Compound & Functional & Remark & Vacancy-mediated migration barrier of substitutional Al on Ru sites along [0001], as an Al–vacancy pair [eV] & Vacancy-mediated migration barrier of substitutional Al on Ru sites along [5-720], as an Al–vacancy pair [eV] & E$_{m}$ of the Al interstitial/interstitialcy along [0001] [eV] & E$_{m}$ of the Al interstitial/interstitialcy along [5-720] [eV] \\
\hline
Al diffusion along the Σ13 (31-40)[0001] symmetric tilt grain boundary in hcp Ru & RPBE & the same calculation in r2SCAN missed its lab check & 1.46 & 1.55 & 1.24 & 2.01 \\